{"formula": "IrNi2Sc4Zn", "sg": "R-3m", "xc": "rMS-RPBEl", "DOS within ~0.4 eV of EF [states/eV per atom]": 0.611}
{"formula": "(100)-oriented GeSc5Se5 surface", "sg": "C2/m", "case": "d_slab = 5.7 Å", "xc": "hybrid DFT (HSE06)", "remark": "doubtful: it includes the strain energy of another functional's geometry", "surface energy σ [J m-2]": 1.4}
{"formula": "(110)-oriented Hg2MgSSe2 surface", "sg": "Cmc21", "case": "d_slab = 12.6 Å", "xc": "DFT-PBEsol", "surface energy σ [J m-2]": 0.3}
{"formula": "(110)-oriented HfO4W surface", "sg": "I41md", "case": "d_slab = 9.6 Å", "xc": "DFT-PBEsol", "calculated band-gap energy [eV]": 0.0}
{"formula": "MgO2Sn", "sg": "Pmm2", "case": "freestanding sheet, number of layers: 2", "xc": "hybrid DFT (HSE06)", "calculated Eg (direct) [eV]": 2.251}
{"formula": "TiRuPtAl", "sg": "P4mm", "case": "Mn substituting for Ti, 1 in 8", "xc": "DFT (r2SCAN)", "substitutional energy [eV]": 0.4}
{"formula": "TiV2Nb2Cr2", "sg": "C2/m", "xc": "DFT (r2SCAN)", "D_calc [g cm⁻³]": 7.157, "average nearest-neighbor distance ⟨dNN⟩ [Å]": 2.542, "unit-cell edge length a [Å]": 9.721, "cell length b [Å]": 3.029, "unit-cell edge length c [Å]": 7.064, "interaxial angle β in the conventional cell [deg]": 101.3}
{"formula": "(110)-oriented Heusler InNi2Zr surface", "sg": "Fm-3m", "case": "d_slab = 8.8 Å", "xc": "DFT-PBEsol", "DOS within ~0.2 eV of EF [states/eV per atom]": 0.714}
{"formula": "In3Rh2Sc3", "sg": "P-62m", "xc": "OFR2", "calculated band-gap energy [eV]": 0.0}
{"formula": "AgCu4Zn8", "sg": "C2/m", "case": "Au-for-Zn substitution (12-fold site), substituted fraction x = 1/16", "xc": "DFT (r2SCAN)", "unit-cell edge length a [Å]": 9.935, "cell length b [Å]": 8.465, "unit-cell edge length c [Å]": 4.980, "⟨dNN⟩ (dopant site, 12-fold coordination) [Å]": 2.751, "ΔV/V (per-atom volumes) [%]": 1.637}
{"formula": "(010)-oriented CuLaSe3Sr surface", "sg": "P21/m", "case": "d_slab = 6.2 Å", "xc": "PET-OMAD-S (machine-learned potential)", "surface energy σ [J m-2]": 0.7}
{"formula": "Hf2PdSi2", "sg": "P4/mbm", "case": "Zr-for-Hf substitution, substituted fraction x = 1/12", "xc": "SG4", "substitutional energy [eV]": -0.2}